Simulation summary

| Crystal | Space group | Theory | Result |
|---|---|---|---|
| K₂Y(CO₃)(PO₄) | P2₁/m | r²SCAN shifted to the HSE06 gap | zero-frequency electronic refractive index 1.54; ε_inf 2.36; refractive index n (λ = 589 nm) 1.55; long-wavelength Δn 0.069; birefringence at 589 nm 0.073; reciprocal dispersive power 65 |
| C₁₂H₈N₄S | C2/c | r²SCAN+rVV10 shifted to the HSE06 gap | zero-frequency electronic refractive index 1.96; ε_inf 3.85; refractive index n (λ = 589 nm) 2.06; long-wavelength Δn 0.650; birefringence at 589 nm 0.802; reciprocal dispersive power 12 |
| Cu₂ZrTe₂Se | C2/m | r²SCAN shifted to the HSE06 gap | zero-frequency electronic refractive index 3.46; ε_inf 12.0; refractive index n (λ = 589 nm) 3.86; long-wavelength Δn 0.365; birefringence at 589 nm 0.661; direct optical absorption onset E_onset at 1 μm⁻¹ 0.90 eV |
| potassium mercury arsenide (K₄HgAs₂) | R-3m | r²SCAN+rVV10 shifted to the HSE06 gap | zero-frequency electronic refractive index 2.35; ε_inf 5.54; refractive index n (λ = 589 nm) 2.95; long-wavelength Δn 0.755; birefringence at 589 nm 1.384; direct optical absorption onset E_onset at 1 μm⁻¹ 2.08 eV |
| Sm₂SeO₆ | P2₁/c | r²SCAN shifted to the HSE06 gap | zero-frequency electronic refractive index 1.93; ε_inf 3.74; refractive index n (λ = 589 nm) 1.96; long-wavelength Δn 0.033; birefringence at 589 nm 0.034; reciprocal dispersive power 48 |
| yttrium copper sulfide (YCu₃S₃) | R-3 | r²SCAN shifted to the HSE06 gap | zero-frequency electronic refractive index 2.81; ε_inf 7.91; refractive index n (λ = 589 nm) 3.13; long-wavelength Δn 0.139; birefringence at 589 nm 0.237; direct optical absorption onset E_onset at 1 μm⁻¹ 2.69 eV |
| beta-CeZnPO | - | r²SCAN shifted to the HSE06 gap | zero-frequency electronic refractive index 2.73; ε_inf 7.46; refractive index n (λ = 589 nm) 3.57; long-wavelength Δn 0.004; birefringence at 589 nm 0.508; direct optical absorption onset E_onset at 1 μm⁻¹ 2.09 eV |
| barium selenide (Ba₂Se₃) | I4₁md | r²SCAN+rVV10 shifted to the HSE06 gap | zero-frequency electronic refractive index 2.39; ε_inf 5.71; refractive index n (λ = 589 nm) 2.52; long-wavelength Δn 0.142; birefringence at 589 nm 0.148; direct optical absorption onset E_onset at 1 μm⁻¹ 1.56 eV |
| Ta2MoO6 | P-31m | r²SCAN+U shifted to the HSE06 gap | zero-frequency electronic refractive index 2.62; ε_inf 6.87; refractive index n (λ = 589 nm) 2.46; long-wavelength Δn 0.469; birefringence at 589 nm 0.602; direct optical absorption onset E_onset at 1 μm⁻¹ 1.26 eV |
| ordered CsI₀.₆Br₀.₄ | C2/m | r²SCAN shifted to the HSE06 gap with spin–orbit coupling | zero-frequency electronic refractive index 1.68; ε_inf 2.81; refractive index n (λ = 589 nm) 1.71; long-wavelength Δn 0.002; birefringence at 589 nm 0.003; reciprocal dispersive power 29 |
| barium thorium molybdenum oxide (Ba₂ThMoO₆) | I4/m | r²SCAN+U shifted to the HSE06 gap | zero-frequency electronic refractive index 2.17; ε_inf 4.70; refractive index n (λ = 589 nm) 2.25; long-wavelength Δn 0.019; birefringence at 589 nm 0.029; direct optical absorption onset E_onset at 1 μm⁻¹ 3.47 eV |
| C₁₈H₃₈Cl₄CrO₄Zn₂ | P-1 | r²SCAN+rVV10 shifted to the HSE06 gap | zero-frequency electronic refractive index 1.59; ε_inf 2.52; refractive index n (λ = 589 nm) 1.60; long-wavelength Δn 0.043; birefringence at 589 nm 0.046; reciprocal dispersive power 68 |